Crystal & Space group & Functional & Remark & Result \\
\hline
MgSnP2 & P41212 & HSE06 & - & computed least direct gap 2.13 eV \\
Co3Si2O5(OH)4 & P31m & r2SCAN+U+rVV10 & the magnetic order is undecided & largest atomic moment 2.61 μB; magnetisation 0.59 T; lead of parallel spins over the best other order 0.0 meV per magnetic atom \\
TiMoC2 & I41/amd & r²SCAN & - & density 6.86 g/cm³; energy above competing phases 125 meV/atom; cohesive energy 6.89 eV/atom; states at Fermi level 0.46 per eV per atom \\
NaTa2Se6 & C2/m & r²SCAN & - & volume 27 Å³/atom \\